Calculated properties

Ge, substitutional Au atom (AuGe), at the measured lattice, charge 0, spin 1/2, about Cs symmetry, nucleus: Ge with 3 Ge at 2.41 to 2.47 Å and 1 Au at 2.48 Å, 3.89 Å from the atom with the most spin by DD-PBE0 on HSE06 geometries (remark: sensitive to the k-mesh; rough, as it's sensitive to the k-mesh; the isotropic part lacks core polarization) → isotropic ⁷³Ge hyperfine constant 2.37 MHz, b(⁷³Ge) (hyperfine tensor with A∥ = a + 2b) 0.28 MHz